First-principles data

BLYP run on KAgSnF6 (P312) finished: mean atomic volume = 19.5 Å³/atom
GGA-PBEsol run on AgAu2BaZn2 (C2/m) finished: mean atomic volume = 21.3 Å³/atom